1. Si(111) surface covered with adsorbed chlorine, reaction SiH2(g) + Cl* → SiH2Cl* (insertion in a surface bond) at a surface Si atom, A = 1.15 nm² per surface cell: r2SCAN+rVV10 (remark: a structure isn't fully relaxed; other bonds change too) zero-point correction to E_ads before reaction 0.16 eV
2. CuCl2(001), ligand transfer Cl* + HCOOH → HCOO* + HCl, which hands HCOO to a top Cu atom (originally bonded to 4 Cl), surface area of 1.67 nm² per cell: r2SCAN+rVV10 (remark: a lower magnetic state may exist) ΔZPE of adsorption before reaction 0.02 eV, zero-point energy correction to the reaction energy, from separated reactants to separated products -0.11 eV
3. bare (10-10) surface of wurtzite ZnO, ligand transfer O* + Hhfac → O-H* + hfac*, which hands hfac to a top Zn atom (originally bonded to 3 O), surface area of 1.34 nm² per cell: r2SCAN+rVV10 ΔZPE of adsorption before reaction -0.01 eV, ZPE(product) − ZPE(separated reactants) 0.00 eV
4. Ge(100)-(2×1), with one Br on each dimer atom, etch step (*Ge)2GeBr2 + HBr(g) → (*Ge)GeBr3 + *GeH (HBr breaking the Ge-Ge back bond; once the site has reacted with 1 Br2), 1.28 nm² cell: r2SCAN+rVV10 (remark: includes the strain of a crowded layer; one ligand starts as a bridge to another atom) ΔZPE for reactant adsorption 0.02 eV
5. NH2/H-terminated AlN(10-10), with one NH2 per surface Al and one H per surface N, reaction N-H* + Hf(NEtMe)4 → N-Hf(NEtMe)3* + HNEtMe (first ligand exchange), A = 0.93 nm² per surface cell: r2SCAN+rVV10 zero-point correction to E_ads before reaction 0.03 eV, zero-point energy correction to the reaction energy from the separated reactants to the separated products 0.02 eV
6. α-cristobalite SiO2(101) with single silanols (one OH per surface Si) at 4.9 per nm², reaction OH* + CF3COOH → O2CCF3* + H2O (surface group's replacement), A = 1.63 nm² per surface cell: r2SCAN+rVV10 zero-point correction to E_ads before reaction 0.04 eV, zero-point energy correction to the reaction energy from the separated reactants to the separated products -0.08 eV
7. bare Rh(111) facet, reaction SiMe3(NMe2) → SiMe3* + NMe2* (dissociative adsorption), A = 0.99 nm² per surface cell: r2SCAN+rVV10 (remark: r2SCAN+rVV10's magnetism here may be an artefact) zero-point correction to E_ads before reaction -0.02 eV, ZPE contribution to the overall reaction energy, from the separated reactants to the product -0.05 eV
8. m-HfO2(-111) surface with mixed hydroxylation, 2.3 bridging and 2.3 terminal OH per nm², reaction O-Hf(NEtMe)3* + O3 → O-Hf(NEtMe)2(NMeCHMe-OOOH)* (oxidant's insertion; following O-H* + Hf(NEtMe)4 → O-Hf(NEtMe)3* + HNEtMe; the grafted Hf is bonded to two O of the surface), A = 1.31 nm² per surface cell: r2SCAN+rVV10 (remark: an electron probably moves on adsorption; its electronic state is in doubt; other bonds change too; the surface has already gained unpaired spins) zero-point correction to E_ads before reaction 0.05 eV
9. bare TiO2-terminated tetragonal SrTiO3(001), etch step *Ti + *OH + HF(g) → *Ti-F + H2O(g) (HF turning OH into H2O, with its F going to Ti; once the site has reacted with 1 HF), surface area of 1.21 nm² per cell: r2SCAN+rVV10 ΔZPE of adsorption before reaction 0.06 eV, zero-point energy correction to the reaction energy, from separated reactants to separated products 0.00 eV
10. bare GaAs(001)-β2(2×4), reaction In(CH3)3(g) → In(CH3)2* + CH3* (dissociative adsorption; In(CH3)2 goes to the As atom and CH3 to the Ga atom) at a threefold atom at the trench's edge and the dimer atom that it bears (bare Ga and bare As), A = 2.55 nm² per surface cell: r2SCAN+rVV10 zero-point correction to E_ads before reaction 0.02 eV, ZPE contribution to the overall reaction energy, from the separated reactants to the product 0.06 eV
11. 4H-SiC(0001), with one OH on each top Si atom, etch step (*C)3Si(OH) + HCl(g) → (*C)3SiCl + H2O(g) (HCl replacing OH), 0.98 nm² cell: r2SCAN+rVV10 (remark: on the hexagonally stacked one of this polytype's two terraces) ΔZPE for reactant adsorption 0.06 eV, zero-point energy correction to the reaction energy from separated reactants to separated products 0.03 eV
12. clean GaP(110) surface, reaction Mg(C5H5)2(g) → MgC5H5* + C5H5* (dissociative adsorption; MgC5H5 goes to the P atom and C5H5 to the Ga atom) at two bonded surface atoms (bare Ga and bare P), A = 1.25 nm² per surface cell: r2SCAN+rVV10 zero-point correction to E_ads before reaction 0.00 eV, ZPE contribution to the overall reaction energy, from the separated reactants to the product -0.01 eV
13. chlorinated rutile TiO2(110), with 2.6 terminal Cl and 2.6 bridging Cl per nm², etch step *TiCl2 + HCl(g) → *TiCl2-Cl + H (on 1 O) (HCl splitting its H-Cl bond), at a site where one Ti atom starts bonded to O at 1.83, O at 1.84, O at 1.96, O at 2.01, Cl at 2.47, Cl at 2.50 Å, 1.15 nm² cell: r2SCAN+rVV10 (remark: includes the strain of a crowded layer; sensitive to the slab's thickness) ΔZPE of adsorption before reaction 0.04 eV
14. hydroxylated α-Al2O3(0001), with 15.3 bridging OH per nm², etch step *Al + *OH + HCl(g) → *Al-Cl + H2O(g) (HCl turning OH into H2O), 1.37 nm² cell: r2SCAN+rVV10 ΔZPE of adsorption before reaction 0.06 eV, zero-point energy correction to the reaction energy, from separated reactants to separated products 0.02 eV
15. bare Ir(111) facet, reaction H2 → H* + H* (dissociative adsorption), A = 1.02 nm² per surface cell: r2SCAN+rVV10 zero-point correction to E_ads before reaction 0.03 eV, ZPE contribution to the overall reaction energy, from the separated reactants to the product 0.07 eV
16. fluorinated β-Ga2O3(010), with 11.6 F per nm², ligand transfer F* + Zn(C2H5)2 → C2H5* + ZnF(C2H5), which hands C2H5 to a top Ga atom (originally bonded to 3 F and 2 O), 1.37 nm² cell: r2SCAN+rVV10 (remark: its electronic state is in doubt; the surface is metastable, as it has a lower form) ΔZPE of adsorption before reaction 0 eV
17. otherwise H-passivated Si(001)-2×1 surface, reaction SiCl2(g) → SiCl2* (addition to dangling bonds; the Si atom bridges the two sites) at the two atoms of one dimer (bare Ge and bare Ge), A = 2.36 nm² per surface cell: r2SCAN+rVV10 (remark: one of the step's bonds has already formed) zero-point correction to E_ads before reaction 0.04 eV
18. clean IrO2(110), etch step CF4(g) → CF3 (on 1 Ir and 1 O) + F (on 1 Ir) (CF4 breaking its C-F bond), surface area of 1.20 nm² per cell: r2SCAN+rVV10 ΔZPE of adsorption before reaction 0.03 eV, ZPE(product) − ZPE(separated reactants) 0.03 eV
19. bare hexagonal La2O3(0001), reaction MoO2Cl2 → MoO2Cl* + Cl* (dissociative adsorption), 1.20 nm² cell: r2SCAN+rVV10 zero-point correction to E_ads before reaction 0.05 eV, ZPE contribution to the overall reaction energy, from the separated reactants to the product 0.06 eV
20. hydroxylated bixbyite In2O3(111) surface with a bridging OH density of 3.4 nm⁻², reaction O-H* + HfCl4 → O-HfCl3* + HCl (first ligand exchange), A = 1.78 nm² per surface cell: r2SCAN+rVV10 zero-point correction to E_ads before reaction 0.04 eV
21. hydroxylated rutile SnO2(110), with 4.7 terminal OH and 4.7 bridging OH per nm², reaction O-H* + SnCl4 → O-SnCl3* + HCl (first ligand exchange), 1.29 nm² cell: r2SCAN+rVV10 (remark: sensitive to the slab's thickness) zero-point correction to E_ads before reaction 0.01 eV, zero-point energy correction to the reaction energy from the separated reactants to the separated products -0.15 eV
22. bare Co(0001) facet, reaction MoO2Cl2 → MoOCl2* + O* (dissociative adsorption), A = 0.84 nm² per surface cell: r2SCAN+rVV10 zero-point correction to E_ads before reaction -0.01 eV
23. (111) surface of diamond covered with hydrogen except at the reaction site, reaction H(g) + Cl* → HCl(g) (abstraction by a radical) at a surface C atom, H* on an C next to the site, 0.88 nm² cell: r2SCAN+rVV10 zero-point correction to E_ads before reaction 0.01 eV, zero-point energy correction to the reaction energy from the separated reactants to the separated products 0.13 eV
24. (0001) surface of β-Si3N4 with 6.0 NH2 nm⁻² and 6.0 NH nm⁻², etch step (*N)2(*NH)Si(NH2) + HF(g) → (*N)2SiF(NH2)···*NH2 (HF adding across the Si-N back bond (to *NH)), surface area of 1.50 nm² per cell: r2SCAN+rVV10 ΔZPE of adsorption before reaction 0.08 eV, ZPE(product) − ZPE(separated reactants) 0.15 eV
25. amorphous Si2N2O with 1.7 NH2, 3.4 OH and 3.4 NH per nm², etch step (*NH)2(*O)Si(OH) + HCl(g) → (*NH)(*O)SiCl(OH) + *NH2 (HCl breaking the Si-N back bond), at the Si that starts bonded to O at 1.62, O at 1.66, N at 1.70 and N at 1.73 Å, whose 1.73 Å bond breaks, 1.18 nm² cell: r2SCAN+rVV10 (remark: a proton is already shared or passed in the adsorbed state; one patch of a glass that a learned potential made; one site of one small amorphous model; the surface is metastable, as it has a lower form) ΔZPE for reactant adsorption 0.11 eV
26. amorphous InGaZnO4 with 6.9 OH per nm², reaction O-GaMe2* + H2O → O-GaMe(OH)* + CH4 (co-reactant's ligand exchange; following O-H* + GaMe3 → O-GaMe2* + CH4; the grafted Ga is bonded to two O of the surface), 1.16 nm² cell: r2SCAN+rVV10 (remark: one patch of a glass that a learned potential made) zero-point correction to E_ads before reaction 0.11 eV
27. TiN(111), with a full layer of NH in the places of the next N, etch step *NH + HCl(g) → Cl (held as an anion, near the surface but with no covalent bond to it) + *NH-H (HCl splitting its H-Cl bond), surface area of 0.93 nm² per cell: r2SCAN+rVV10 ΔZPE of adsorption before reaction 0.04 eV, ZPE(product) − ZPE(separated reactants) 0.14 eV
28. bare W(110) facet, reaction AlMe3 → AlMe2* + Me* (dissociative adsorption), A = 1.13 nm² per surface cell: r2SCAN+rVV10 zero-point correction to E_ads before reaction 0.00 eV, ZPE contribution to the overall reaction energy, from the separated reactants to the product -0.02 eV
29. bare Si(001)-2×1 surface, reaction SiH2Cl2(g) → SiHCl2* + H* (dissociative adsorption; SiHCl2 goes to the Sn atom and H to the Si atom) at the two atoms of one dimer (bare Si and bare Sn), A = 2.36 nm² per surface cell: r2SCAN+rVV10 zero-point correction to E_ads before reaction 0.02 eV
30. hydroxylated monoclinic ZrO2(-111), with 2.3 terminal OH, 2.3 bridging OH and 2.3 H2O per nm², reaction O-H* + HfCl4 → O-HfCl3* + HCl (first ligand exchange), in-plane supercell area of 1.33 nm²: r2SCAN+rVV10 (remark: includes a rearrangement of the surface; other bonds change too) zero-point correction to the adsorption energy of the unreacted molecule 0.03 eV
31. β-ZrF4(100) + 1 ZrF4 unit, ligand transfer F* + HCl → Cl* + HF, which hands Cl to the added Zr atom (originally bonded to 6 F), surface area of 1.54 nm² per cell: r2SCAN+rVV10 ΔZPE of adsorption before reaction 0.07 eV, zero-point energy correction to the reaction energy, from separated reactants to separated products 0.06 eV